Calculated properties

Si(100)-(2×1)-H phase with all dimers doubly occupied as H–Si–Si–H, band of the Ru-C stretch of CH bonded to two C and Ru (mixed with the motion of the slab's own bonds; Ru-Si stretch of Si bonded to Ru and four Si; the lower in wavenumber of 2 such; one mode per cell) at the reacting site after the step Si-H* + RuCp2 → Si-Ru(C5H5)* + CpH, 1.2 nm² supercell by r2SCAN+rVV10 (remark: the product may have lower forms; less sure, as it couples to atoms that were held) -> harmonic wavenumber 346 cm-1, harmonic wavenumber with D in place of H 335 cm-1
a-SiO2 terminated by OH at an areal density of 4.1 nm⁻², band of the torsion of OH bonded to Si (one mode per cell) at the reacting site after the step O-H* + Si(nPr)(OMe)3 → O-Si(nPr)(OMe)2* + MeOH, 1.5 nm² supercell by rev-vdW-DF2 (remark: such values missed their lab check in r2SCAN+rVV10; one small patch, and a learned potential made the glass; the product may have lower forms; less sure, as it couples to atoms that were held) -> harmonic wavenumber 738 cm-1